formula & system & functional & remark & thermodynamic transition level ε(+2/0) relative to the 4H-SiC valence band maximum [eV] \\
\hline
regular C-C bond with added 2 H near the interface of SiO2 on the polar faces of 4H-SiC (model 4) & interface 1 (SiO2 on the silicon face, (0001), of 4H-SiC), 1.1 Å into the 4H-SiC & HISS & one site in one model; the passivant doesn't stay bonded at the defect; its depth differs with its charge; the same calculation in HSE06 missed its lab check & 0.71 \\